scandium ruthenium iron oxide (ScRuFe2O6) (R3), neutral Fe_Sc, 40-atom supercell by r²SCAN (remark: doubtful: the average over energy may be far from the value at the Fermi level itself, and can even change the other way) -> density of states within about 0.4 eV of the Fermi level 0.351 states/eV per atom, spin polarisation near the Fermi level 50.28 %
yttrium scandium nitride (Y2Sc3N5) (Immm), (010) facet, film thickness 7.0 Å by r²SCAN (remark: doubtful: it includes the strain energy of another functional's geometry) -> surface energy 1.19 J/m²
B2 SrCd by r2SCAN+rVV10 -> density of states within about 0.4 eV of the Fermi level 0.691 states/eV per atom
cerium copper antimonide (CeCuSb2) (P4/nmm), (100) facet, film thickness 8.7 Å by GGA-PBEsol -> net magnetic moment 0.14 μB per atom
NaSn2 intermetallic (C2/m), neutral V_Sn (site 5 of 5), 24-atom supercell by GGA-PBEsol -> mean outward shift of the defect site's first shell of neighbours -0.234 Å, largest shift of a host atom 1.018 Å
TiSi (titanium monosilicide), film, in (010) orientation,, approx. thickness 8 Å, Zr instead of the outermost Ti by GGA-PBEsol -> mean distance to the nearest neighbour 2.634 Å, height between the outermost atoms 6.854 Å, distance from a replaced site to the nearest atom of the rest of the film 2.651 Å
HfSnS2Te2 (P3m1), Ga substituting for Sn, under -0.5% of biaxial strain in the (0001) plane, 1 in 4 by PBE+D3(BJ) -> density of states within about 0.4 eV of the Fermi level 0.288 states/eV per atom
LuOF (lutetium oxyfluoride) (R-3m), (0001) facet, film thickness 6.2 Å by GGA-PBEsol -> electron affinity 2.10 eV